Computed values

H₆Li₂N₃Rb (Cmcm) | r²SCAN+rVV10 shifted to the HSE06 gap | static refractive index n(0): 1.62 | high-frequency dielectric constant: 2.63 | index of refraction at 589 nm: 1.65 | long-wavelength refractive-index anisotropy: 0.059 | double refraction for 589 nm light: 0.086 | Abbe value: 29
KMnPaO5 (C2/c) | r²SCAN+U shifted to the HSE06 gap | static refractive index n(0): 2.05 | high-frequency dielectric constant: 4.18 | index of refraction at 589 nm: 2.25 | long-wavelength refractive-index anisotropy: 0.128 | double refraction for 589 nm light: 0.251 | energy at which direct absorption first reaches 1 per micrometre: 2.20 eV
Br₉Ca₂CdCs₃ (P-3m1) | r²SCAN+rVV10 shifted to the HSE06 gap | static refractive index n(0): 1.78 | high-frequency dielectric constant: 3.16 | index of refraction at 589 nm: 1.81 | long-wavelength refractive-index anisotropy: 0.000 | double refraction for 589 nm light: 0.000 | Abbe value: 32
ordered W₀.₅Mo₀.₅F₃ (R-3) | r²SCAN+U shifted to the HSE06 gap | static refractive index n(0): 1.67 | high-frequency dielectric constant: 2.79 | index of refraction at 589 nm: 1.71 | long-wavelength refractive-index anisotropy: 0.024 | double refraction for 589 nm light: 0.030 | Abbe value: 23
C₁₉H₁₇N (P2₁) | r²SCAN+rVV10 shifted to the HSE06 gap | static refractive index n(0): 1.84 | high-frequency dielectric constant: 3.37 | index of refraction at 589 nm: 1.91 | long-wavelength refractive-index anisotropy: 0.258 | double refraction for 589 nm light: 0.302 | Abbe value: 16
Cl₂N₂O₄PdRb₂ (Cmce) | r²SCAN shifted to the HSE06 gap | static refractive index n(0): 1.83 | high-frequency dielectric constant: 3.33 | index of refraction at 589 nm: 1.92 | long-wavelength refractive-index anisotropy: 0.024 | double refraction for 589 nm light: 0.054 | Abbe value: 9.5
Sr2MgN2 (Ibam) | r²SCAN shifted to the HSE06 gap | static refractive index n(0): 2.35 | high-frequency dielectric constant: 5.52 | index of refraction at 589 nm: 2.56 | long-wavelength refractive-index anisotropy: 0.109 | double refraction for 589 nm light: 0.297 | energy at which direct absorption first reaches 1 per micrometre: 2.13 eV
rubidium aluminum sulfate (P-3m1) | r²SCAN shifted to the HSE06 gap | static refractive index n(0): 1.53 | high-frequency dielectric constant: 2.33 | index of refraction at 589 nm: 1.53 | long-wavelength refractive-index anisotropy: 0.008 | double refraction for 589 nm light: 0.009 | Abbe value: 91
LiZnCl3 (Cmc21) | r²SCAN+rVV10 shifted to the HSE06 gap | static refractive index n(0): 1.73 | high-frequency dielectric constant: 2.99 | index of refraction at 589 nm: 1.75 | long-wavelength refractive-index anisotropy: 0.036 | double refraction for 589 nm light: 0.038 | Abbe value: 46
C9H15NO8 (P21) | r²SCAN+rVV10 shifted to the HSE06 gap | static refractive index n(0): 1.64 | high-frequency dielectric constant: 2.69 | index of refraction at 589 nm: 1.67 | long-wavelength refractive-index anisotropy: 0.036 | double refraction for 589 nm light: 0.057 | Abbe value: 31
BiGaMnO₅ (Pbam) | r²SCAN+U shifted to the HSE06 gap | static refractive index n(0): 2.40 | high-frequency dielectric constant: 5.76 | index of refraction at 589 nm: 2.54 | long-wavelength refractive-index anisotropy: 0.090 | double refraction for 589 nm light: 0.116 | energy at which direct absorption first reaches 1 per micrometre: 2.72 eV
NpO₄Rb (P2₁/c) | r²SCAN shifted to the HSE06 gap + SOC | static refractive index n(0): 1.98 | high-frequency dielectric constant: 3.90 | index of refraction at 589 nm: 2.05 | long-wavelength refractive-index anisotropy: 0.074 | double refraction for 589 nm light: 0.107 | Abbe value: 14
Ba2FeWO6 (Immm) | r²SCAN+U shifted to the HSE06 gap | static refractive index n(0): 2.24 | high-frequency dielectric constant: 5.00 | index of refraction at 589 nm: 2.40 | energy at which direct absorption first reaches 1 per micrometre: 2.40 eV | calculated energy difference ΔE (absorption onset minus band gap): 0.46 eV | energy at which direct absorption first reaches 10 per micrometre: 2.83 eV
La₃S₈Tl₃Zr (R-3m) | r²SCAN+rVV10 shifted to the HSE06 gap | static refractive index n(0): 2.53 | high-frequency dielectric constant: 6.41 | index of refraction at 589 nm: 2.77 | long-wavelength refractive-index anisotropy: 0.019 | double refraction for 589 nm light: 0.061 | energy at which direct absorption first reaches 1 per micrometre: 2.54 eV
BaO₅Sr₂Zr (Immm) | r²SCAN shifted to the HSE06 gap | static refractive index n(0): 1.92 | high-frequency dielectric constant: 3.67 | index of refraction at 589 nm: 1.95 | long-wavelength refractive-index anisotropy: 0.022 | double refraction for 589 nm light: 0.023 | Abbe value: 36
AsFInNaO₄ (C2/c) | r²SCAN shifted to the HSE06 gap | static refractive index n(0): 1.67 | high-frequency dielectric constant: 2.78 | index of refraction at 589 nm: 1.69 | long-wavelength refractive-index anisotropy: 0.026 | double refraction for 589 nm light: 0.028 | Abbe value: 48